DFT results

According to r2SCAN meta-GGA, In2Si2TeS5 (space group Cm) (remark: doubtful: it includes the strain energy of another functional's geometry) has an energy of mixing from InSiTe3 and InSiS3 in the P-31m structure of 15.13 meV/atom.